Computed values

Calculations on gaseous AsMe2(OiPr) (name: isopropoxydimethylarsine) with binary-encounter-Bethe (BEB) theory on G0W0 levels//ωB97X-D3(BJ) (remark: this method missed its lab check) yield a peak electron-impact total ionization cross section (TICS) of 21.2 Å². With PBEsol, we obtain for Ir(111)-supported In2 cluster (most stable configuration found, no reaction with the surface) (remark: the same calculation in r2SCAN+rVV10 missed its lab check) a binding energy per atom relative to isolated adatoms (positive = bound) of 0.03 eV, a single-atom removal energy, referenced to an isolated adatom on the surface of 0.05 eV and an Eb = (E_slab + n E_atom − E_cluster/slab)/n of 3.62 eV. Calculations on a Zn atom (bonded to 4 O; 3.45 Å from the defect) at interstitial H (charge +1; as a hydroxyl; nearest metals Zn at 2.4 Å, Zn at 2.4 Å, Zn at 2.4 Å, Ga at 2.6 Å and Zn at 2.8 Å) in amorphous Ga-Zn oxide (Ga:Zn = 1:2) with r2SCAN (remark: not checked against measurements; a learned potential made the glass; includes a lasting rearrangement of the glass; without the cell's charged background, about 0.2 eV higher per unit of positive charge; with the core hole its sign may differ) yield a ΔEB(Zn 1s, initial state) with respect to the pristine-film Zn average of -0.36 eV and a Zn 1s binding energy shift in the initial-state approximation, relative to the same atom without the defect of 0.08 eV. Calculations on the gas-phase ion-pair formation e⁻ + NbF5(NMe3) → NbF4(NMe3)⁺ + F⁻ + e⁻ with B2GP-PLYP-D3(BJ)//ωB97X-D3(BJ) (remark: not checked against measurements) yield a minimum energy thermochemically required for the reaction at 0 K of 8.83 eV. Calculations on a near-interface O vacancy complexed with 2 H atoms at o-HfO2(100)/a-SiO2 (orthorhombic HfO2 side, distance to interface 1 = 0.3 Å) with r2SCAN (remark: one site in one model; this method missed its lab check) yield a r(O-H) at charge +2 of 0.980 angstrom, a harmonic O-H bond-stretching frequency, q = +2 of 3384 cm^-1, an anharmonic O-H stretch wavenumber, charge state +2 of 3083 cm^-1, a harmonic O-D bond-stretching wavenumber, charge state q = +2 of 2463 cm^-1 and a ν_anh(O-D), charge +2 of 2305 cm^-1. With rev-vdW-DF2, we obtain for the dissociative step Si2H6* → 2 SiH3* on the Si-terminated NiSi2(111) slab precovered to 15.6 Si nm⁻² (periodic surface cell of 1.15 square nanometres) a breaking Si–Si bond length in the transition state of 2.65 angstrom, a ν_imag of the transition state (magnitude, slab frozen) of 291 cm^-1, a q_ads(TS), net Bader charge of -0.07 e and a zero-point energy contribution to the forward activation barrier of -0.04 eV. Calculations on an O atom (bonded to 2 Ga and 1 Zn; 3.59 Å from the defect) at interstitial H (charge -1; as H on metal; nearest metals Ga at 1.7 Å, Zn at 1.9 Å, Zn at 2.6 Å, Ga at 3.1 Å and Ga at 3.3 Å) in amorphous 1:4:1 indium-gallium-zinc oxide with r2SCAN (remark: not checked against measurements; a learned potential made the glass; usually not the lowest form at this charge; without the cell's charged background, about 0.2 eV higher per unit of positive charge; with the core hole its sign may differ) yield a ΔEB(O 1s, initial state) with respect to the pristine-film O average of 0.23 eV and an O 1s binding energy shift in the initial-state approximation, relative to the same atom without the defect of 0.00 eV. Calculations on a Cr substitutional on Ti in anatase (TiO2) (overall spin moment 2 μB when the defect charge is 0, 3 μB when it is -1) with HISS (remark: such values missed their lab check) yield a PL band width W(0 K) for electron capture by the 0 state of 0.69 eV.